First-principles data

r2SCAN gives ZrInCuSe₃ (Cmcm) a ⟨V_Bader⟩(Cu) of 13.4 Å^3, a ⟨V_Bader⟩(In) of 26.4 Å^3, a ⟨V_Bader⟩(Zr) of 13.5 Å^3 and a ⟨V_Bader⟩(Se) of 29.1 Å^3. r2SCAN predicts that MoZr₅N₆ (C2/m) (remark: metallic, and in good metals electrons carry most of the heat) has a B/G ratio of 1.89, a longitudinal wave speed cL of 7.84 km/s, a vt of 4.37 km/s, a mean sound speed of 4.87 km/s, a Debye temperature of 638 K and a κL,min of 1.8 W/(m K). r2SCAN gives Fe3Co (Pmma) a σ_abs/V for a small spherical nanoparticle in water at λ = 400–700 nm of 14 μm²/μm³ and a σ_abs/V for a small spherical nanoparticle in water at λ = 700–1350 nm of 5.7 μm²/μm³. HSE06 gives AgPS₂ (C2/c) a theoretical Eg of 2.4 eV. r2SCAN gives Au₁₂Pd₅La₂ (R3̄m) a plasma energy ħω_p of 4.08 eV, an rms Fermi velocity ⟨v_F²⟩^(1/2) of 5.95 ×10⁵ m/s, a resistivity–mean free path product (ρλ) of 18.6 ×10⁻¹⁶ Ω m², a lowest Drude plasma frequency of 3.79 eV, a Drude plasma energy (maximum over directions) of 4.62 eV and a product of bulk resistivity and mean free path (ρ0λ) along the optimal axis of 15.3 ×10⁻¹⁶ Ω m². r2SCAN predicts that Ce4O4Se3 (C2/m) has a hydrostatic bulk modulus of 80.2 GPa. r2SCAN gives CoFeY (Imma) an yttrium site moment of -0.40 μB, an iron site moment of 2.71 μB and a cobalt site moment of 1.60 μB. r2SCAN+rVV10 predicts that PuHI₂ (R3m) has a ΔHf of -1.2 eV atom⁻¹. r2SCAN gives Mg2HfPd3 (P4/mmm) a single-crystal elastic constant C11 of 138 GPa, a single-crystal elastic constant C12 of 101 GPa, a single-crystal elastic constant C13 of 91.1 GPa, a single-crystal elastic constant C33 of 137 GPa, a single-crystal elastic constant C44 of 48.7 GPa and a single-crystal elastic constant C66 of 64.2 GPa. r2SCAN predicts that RbCoNpN3 (P-1) has a spacing between the uppermost valence band and the next one of like spin of 0.30 eV. r2SCAN gives GaRuNiZr (F4̄3m) a reflectivity (450 nm) of 51 %, a reflectivity (550 nm) of 47 %, a reflectivity (633 nm) of 48 % and a reflectivity (650 nm) of 49 %. r2SCAN predicts that Sn₂Pt₂VY (Pmn2₁) has a hydrostatic pressure coefficient of the energy gap of 0.2 meV/GPa, a theoretical band gap volume deformation potential of -0.02 eV, a theoretical change in the smallest direct energy gap per unit volumetric strain of -0.75 eV and a hydrostatic bulk modulus of 125 GPa.